| compound | case | theory | remark | result |
|---|---|---|---|---|
| the reaction Ti(CH3)Cl3* + H* → TiCl3* + CH4* on Si-terminated C49-TiSi2(021) (axes a < c < b) | - | optB88-vdW//rev-vdW-DF2 | this method puts whole depositions too far uphill; the surface itself rearranges | ΔE_rxn (species adsorbed separately) -1.42 eV |
| amorphous HfO₂ with 6.7 OH/nm² | reaction [C2H5O]* + HfCl4 → Cl* + [C2H5O]HfCl3 at a full inhibitor layer of ethanol (bound by EtOH + OH* → C2H5O* + H2O; 5.9 per nm²), lateral cell area: 1.19 nm² | r2SCAN+rVV10 | not checked against measurements; one patch of a glass that a learned potential made | reaction energy to the fully separated products, referenced to the separated reactants -0.29 eV |
| Cl-covered Ir(111) (1.0 Cl atoms per nm² on the terrace) | etch step *Ir + *Cl → IrCl(g) (the Ir is an adatom, and takes Cl from the terrace), lateral cell area of 1.02 nm² | rev-vdW-DF2//r2SCAN+rVV10 | not checked against measurements; its electronic state is in doubt; the open-shell product is less sure | ΔE_rxn (to separated products) 4.84 eV |
| *HCHO → *HCO + *H on t-WSi₂(112) (tetragonal phase, Si-terminated) | - | optB88-vdW//rev-vdW-DF2 | not checked against measurements | ΔE_rxn (species adsorbed separately) 0.17 eV |
| clean TiN (100) facet | reaction Ru(EtCp)2 → C14H17Ru* + H* (by C-H scission, on the surface's metal atoms; Ru(EtCp)2 = bis(ethylcyclopentadienyl)ruthenium) at a full inhibitor layer of bis(dimethylamino)dimethylsilane (bound by SiMe2(NMe2)2 → SiC4H12N* + C2H6N*; 1.1 per nm²), lateral cell area: 1.78 nm² | r2SCAN+rVV10 | not checked against measurements; other bonds change too | ΔE, separated reactants → adsorbed products 0.50 eV |
| Nb(110) with 7.3 F per nm² on its terrace | etch step *NbOF + *F → NbOF2(g) (the Nb is an adatom, and takes F from the terrace), 1.23 nm² cell | rev-vdW-DF2//r2SCAN+rVV10 | not checked against measurements | surface reaction energy before product desorption 0.41 eV |
| reaction AlH(Cp)* → Al(Cp)* + H* on Al/Sc-terminated Al3Sc(111) | - | optB88-vdW//rev-vdW-DF2 | this method puts whole depositions too far uphill | ΔE_rxn (species adsorbed separately) -0.08 eV |
| reaction AlH(acac)* → Al(acac)* + H* on Al-terminated RuAl(100) | acac: acetylacetonate | rev-vdW-DF2 | this method puts whole depositions too far uphill | ΔE_rxn (species adsorbed separately) 0.65 eV |
| NH₂(ads) → NH(ads) + H(ads) on Si-terminated RhSi(011) (MnP type, axes b < a < c) | - | rev-vdW-DF2 | not checked against measurements | ΔE_rxn (species adsorbed separately) 1.25 eV |
| CH₃C(CH₂)CH₂(a) → CH₃C(CH)CH₂(a) + H(a) on the W(110) facet | - | RPBE//rev-vdW-DF2 | not checked against measurements | ΔE_rxn (species adsorbed separately) -0.49 eV |
| bare molybdenum(110) | reaction RuCp2 → Ru(C5H5)* + C5H5* (RuCp2 = bis(cyclopentadienyl)ruthenium), lateral cell area: 1.12 nm² | rev-vdW-DF2//r2SCAN+rVV10 | not checked against measurements | ΔE, separated reactants → adsorbed products -4.10 eV |
| dissociation of adsorbed cyclo[CH(SiCl₃)CHCHCHCH] into adsorbed Cp and SiCl₃ on the Si-terminated (101̄1) surface of hexagonal MoSi₂ | - | rev-vdW-DF2 | not checked against measurements | ΔE_rxn (species adsorbed separately) 0.25 eV |
| the reaction cyclo[CH(O)CH2CHCHCHCH]* + O* → cyclo[CCHCH2CH(O)CHCH]* + OH* on Ru(10-15) | - | rev-vdW-DF2 | not checked against measurements | ΔE_rxn (species adsorbed separately) 0.51 eV |
| the reaction Rh(acac)* → Rh* + acac* on Rh(111) | acac: acetylacetonate | RPBE//rev-vdW-DF2 | this method puts whole depositions too far uphill | ΔE_rxn (species adsorbed separately) 0.51 eV |
| β-Si3N4(0001) with 6.0 NH2 and 6.0 NH per nm² | reaction N-SiH2(NEt2)* + NH2 → N-SiH(NEt2)* + NH3 (hydrogen abstraction by a radical; following N-H* + SiH2(NEt2)2 → N-SiH2(NEt2)* + HNEt2; the grafted Si is bonded to one NH of the surface), 1.50 nm² cell | RPBE//r2SCAN+rVV10 | not checked against measurements | E_rxn (non-interacting reactants to non-interacting products) -0.98 eV; pre-desorption reaction energy E_rxn (vs. separated reactants) -1.06 eV; gaseous product desorption energy 0.09 eV |
| amorphous SiO₂ with 4.1 OH/nm² | reaction SiMe2(nBu)(NMe2) → SiC8H21N(H)* (in which the surface's O-H bond parts, with what it took from the surface in brackets; SiMe2(nBu)(NMe2) = butyl(dimethylamino)dimethylsilane), lateral cell area: 1.45 nm² | HSE06-D3(BJ)//r2SCAN+rVV10 | not checked against measurements; one patch of a glass that a learned potential made; the slab has a lower form | ΔE, separated reactants → adsorbed products -1.61 eV |
| Si(100)-(2×1), with one H on each dimer atom | reaction Si-H* + GeCl4 → Si-GeCl3* + HCl, 1.18 nm² cell | r2SCAN+rVV10 | not checked against measurements; other bonds change too | ΔE, separated reactants → adsorbed products -0.41 eV; reaction energy to the fully separated products, referenced to the separated reactants -0.24 eV; by-product desorption energy 0.17 eV |
| reaction SiI2* → SiI* + I* on Si-terminated ZrSi2(021) (axes c < a < b) | - | rev-vdW-DF2 | not checked against measurements | ΔE_rxn (species adsorbed separately) -1.06 eV |
| amorphous Si₅₂N₅₆H₁₆ (a model of Si-rich SiN:H at 13 at.% H concentration) | reaction Si-H + H2O → Si-OH + H2 of one molecule with one Si-H bond, at one 1.48 Å bond picked as typical, with the attacked Si bonded to 1 H, 2 N and 1 Si, and the leaving H to 1 Si | r2SCAN+rVV10 | this method missed its lab check on reaction energies; the glass is a bond-switching model | overall reaction energy from the separated molecule and glass to the reacted glass and gaseous by-product (negative if exothermic) -1.02 eV |
| hydroxylated m-ZrO₂(1̄11) with 4.5 × 10¹⁴ bridging OH/cm² | reaction [C4H8O]H* + Ru(EtCp)2 → [C4H8O]Ru(EtCp)* + EtCpH (Ru(EtCp)2 = bis(ethylcyclopentadienyl)ruthenium) at a full inhibitor layer of butanal (bound by butanal + H* → C4H9O*; 3.0 per nm²), lateral cell area: 1.33 nm² | ωB97M-V//r2SCAN+rVV10 | not checked against measurements | ΔE, separated reactants → adsorbed products 1.12 eV |
| amorphous Al₂O₃ with 7.2 OH/nm² | reaction Mo(MeCp)(CO)2(NO) → Mo(MeCp)(CO)(NO)* + CO (Mo(MeCp)(CO)2(NO) = dicarbonyl(methylcyclopentadienyl)(nitrosyl)molybdenum) at a full inhibitor layer of (dimethylamino)trimethylsilane (bound by SiMe3(NMe2) + H* → SiC3H9* + C2H7N; 2.7 per nm²), lateral cell area: 1.11 nm² | HSE06-D3(BJ)//r2SCAN+rVV10 | not checked against measurements; one patch of a glass that a learned potential made; the slab has a lower form | ΔE, separated reactants → adsorbed products 1.60 eV; reaction energy to the fully separated products, referenced to the separated reactants 1.18 eV |
| otherwise clean Ge(001)-2x1, the first atom's dimer partner being one P atom | reaction H* + H* → H2(g) (recombinative desorption) at neighbouring atoms of two dimers in one row (Ge-H and Ge-H), 2.56 nm² slab cell | r2SCAN+rVV10 | not checked against measurements | reaction energy with products at infinite separation 1.39 eV; ΔE_rxn (adsorbed products, before desorption) 1.38 eV; product desorption energy 0.01 eV |
| Al(CH₂CHCH₂)(CH₃)(ads) → Al(CH₃)(ads) + CH₂CHCH₂(ads) on mixed-terminated (Al/Co) CoAl(110) | - | RPBE//rev-vdW-DF2 | this method puts whole depositions too far uphill | ΔE_rxn (species adsorbed separately) -0.30 eV |
| reaction Me-amd* → CH3CNCH3* + CH3N* on Al-terminated θ-CuAl2(001) | Me-amd: N,N'-dimethylacetamidinate | RPBE//rev-vdW-DF2 | not checked against measurements | ΔE_rxn (species adsorbed separately) -0.42 eV |